Computed values

With r²SCAN+rVV10, we obtain for the reaction Mo(CO)6 → MoC6O6(NH2)* (in which the surface's Si-N bond parts, with what it took from the surface in brackets) at a full inhibitor layer of 1,2,4-triazole (bound by triazole + NH2* → C2H2N3* + NH3; 3.4 per nm²) on amorphous Si3N4 film surface with NH2 and NH site densities of 4.3 and 4.3 nm⁻², respectively (A = 1.16 nm² per cell) (remark: one patch of a glass that a learned potential made; the slab has a lower form) a reacting O···Si separation at the transition state of 2.23 Å, a reacting C···N separation at the transition state of 1.50 Å and a reacting Si···N separation at the transition state of 1.94 Å.